Simulation summary

Nb4MoSi3 (space group I4/mcm) / DFT-r2SCAN / absolute value of the nuclear quadrupole coupling constant of molybdenum: 2.45 MHz / highest-frequency Mo NQR line: 0.735 MHz
ordered Cs0.5Li0.5TlSe (space group Pmc21) / r2SCAN+rVV10 / absolute value of the nuclear quadrupole coupling constant of lithium: 0.255 MHz / highest-frequency Li NQR line: 0.127 MHz
Sc(BF4)3 (space group P63/m) / DFT-r2SCAN / absolute value of the nuclear quadrupole coupling constant of boron: 1.12 MHz / highest-frequency B NQR line: 0.577 MHz
Mo2CoNi (space group Pmmm) / DFT-r2SCAN / absolute value of the nuclear quadrupole coupling constant of cobalt: 3.35 MHz / highest-frequency Co NQR line: 0.716 MHz / electric field gradient Vzz at Ni: 0.62 ×10²¹ V/m² / asymmetry parameter of the electric field gradient at Ni: 0.63 / absolute value of the nuclear quadrupole coupling constant of nickel: 2.44 MHz / highest-frequency Ni NQR line: 1.30 MHz
MgGaAlO4 (space group P4122) / DFT-r2SCAN / absolute value of the nuclear quadrupole coupling constant of gallium: 8.58 MHz / highest-frequency Ga NQR line: 4.88 MHz / electric field gradient Vzz at Al: -0.28 ×10²¹ V/m² / asymmetry parameter of the electric field gradient at Al: 0.88 / absolute value of the nuclear quadrupole coupling constant of aluminum: 0.995 MHz / highest-frequency Al NQR line: 0.268 MHz
Y3Sc2Mg (space group P4/mmm) / DFT-r2SCAN / absolute value of the nuclear quadrupole coupling constant of magnesium: 2.38 MHz / highest-frequency Mg NQR line: 0.713 MHz
C3H6N2O (space group I41/a) / r2SCAN+rVV10 / absolute value of the nuclear quadrupole coupling constant of nitrogen: 4.32 MHz / highest-frequency N NQR line: 3.51 MHz
PuPt2GeH (space group Cmcm) / DFT-r2SCAN / absolute value of the nuclear quadrupole coupling constant of hydrogen: 0.067 MHz / highest-frequency H NQR line: 0.051 MHz
Ca2NiPd3Ga4 (space group P-4m2) / DFT-r2SCAN / absolute value of the nuclear quadrupole coupling constant of nickel: 3.18 MHz / highest-frequency Ni NQR line: 1.59 MHz
Rb4ZnBi2 (space group R-3m) / r2SCAN+rVV10 / absolute value of the nuclear quadrupole coupling constant of bismuth: 286 MHz / highest-frequency Bi NQR line: 47.7 MHz
SmPdGa (space group Pnma) / DFT-r2SCAN / absolute value of the nuclear quadrupole coupling constant of gallium: 24.1 MHz / highest-frequency Ga NQR line: 12.2 MHz
CsHIF7 (space group P-1) / DFT-r2SCAN / absolute value of the nuclear quadrupole coupling constant of hydrogen: 0.140 MHz / highest-frequency H NQR line: 0.106 MHz / electric field gradient Vzz at I: -31.8 ×10²¹ V/m² / asymmetry parameter of the electric field gradient at I: 0.05 / absolute value of the nuclear quadrupole coupling constant of iodine: 530 MHz / highest-frequency I NQR line: 159 MHz
Ag2RhV2Se6 (space group P-1) / DFT-r2SCAN / absolute value of the nuclear quadrupole coupling constant of vanadium: 4.40 MHz / highest-frequency V NQR line: 0.936 MHz
Mo4Al (space group I4/m) / DFT-r2SCAN / absolute value of the nuclear quadrupole coupling constant of aluminum: 3.69 MHz / highest-frequency Al NQR line: 1.11 MHz
MgPd2As (space group Cmcm) / DFT-r2SCAN / absolute value of the nuclear quadrupole coupling constant of arsenic: 46.3 MHz / highest-frequency As NQR line: 24.2 MHz
Ba2MnInSe5 (space group Cmc21) / r2SCAN+rVV10 / absolute value of the nuclear quadrupole coupling constant of indium: 80.2 MHz / highest-frequency In NQR line: 12.9 MHz
Y4CuS2 (space group Cmcm) / DFT-r2SCAN / absolute value of the nuclear quadrupole coupling constant of sulfur: 0.396 MHz / highest-frequency S NQR line: 0.209 MHz
Ti6Ga2Al (space group P-62m) / DFT-r2SCAN / absolute value of the nuclear quadrupole coupling constant of aluminum: 7.73 MHz / highest-frequency Al NQR line: 2.32 MHz
La2ScRh4Sb3 (space group P-4m2) / DFT-r2SCAN / absolute value of the nuclear quadrupole coupling constant of scandium: 18.1 MHz / highest-frequency Sc NQR line: 3.89 MHz
rosiaite-type CaSb2O6 / DFT-r2SCAN / absolute value of the nuclear quadrupole coupling constant of antimony: 64.3 MHz / highest-frequency Sb NQR line: 19.3 MHz / electric field gradient Vzz at O: -9.23 ×10²¹ V/m² / asymmetry parameter of the electric field gradient at O: 0.79 / absolute value of the nuclear quadrupole coupling constant of oxygen: 5.71 MHz / highest-frequency O NQR line: 1.56 MHz
Ti3Co4In (space group P4/mmm) / DFT-r2SCAN / absolute value of the nuclear quadrupole coupling constant of indium: 23.0 MHz / highest-frequency In NQR line: 3.83 MHz
LaY3Al4 (space group P4/mmm) / DFT-r2SCAN / absolute value of the nuclear quadrupole coupling constant of aluminum: 0.442 MHz / highest-frequency Al NQR line: 0.126 MHz
LaPd4ZnAl2 (space group R-3m) / DFT-r2SCAN / absolute value of the nuclear quadrupole coupling constant of zinc: 2.44 MHz / highest-frequency Zn NQR line: 0.731 MHz / electric field gradient Vzz at Al: 1.76 ×10²¹ V/m² / asymmetry parameter of the electric field gradient at Al: 0.00 / absolute value of the nuclear quadrupole coupling constant of aluminum: 6.23 MHz / highest-frequency Al NQR line: 1.87 MHz
Cs2KMg2H7 (space group I4/mmm) / DFT-r2SCAN / absolute value of the nuclear quadrupole coupling constant of potassium: 0.094 MHz / highest-frequency K NQR line: 0.047 MHz / electric field gradient Vzz at Mg: -1.31 ×10²¹ V/m² / asymmetry parameter of the electric field gradient at Mg: 0.00 / absolute value of the nuclear quadrupole coupling constant of magnesium: 6.32 MHz / highest-frequency Mg NQR line: 1.90 MHz